Computed values

r2SCAN ΔSCF run on monoclinic ZrO2 [P2_1/c], nitrogen incorporated on the oxygen sublattice adjacent to carbon incorporated on the oxygen sublattice, charge +1, on the O site with 3 Zr at 2.05 to 2.16 Å, atom: Zr with 5 O at 2.11 to 2.18 Å, 1 N at 2.15 Å and 1 C at 2.34 Å, 2.2 Å from the defect (remark: such values missed their lab check, which had only other elements; less sure, as charge may have moved towards the hole) finished: ΔBE(Zr 3d) vs. defect-free bulk = -0.68 eV, screening contribution to the Zr 3d binding-energy shift with respect to the pristine crystal = -0.44 eV